formula; space group; system; theory; remark; ε(-1/0) − E_v [eV]; E_c − ε(-1/0) [eV]
tetragonal BaGaAlTe4; P4/nbm, #125; N_{Te} center; HSE06 hybrid DFT; further charges may be stable; 0.30; 1.36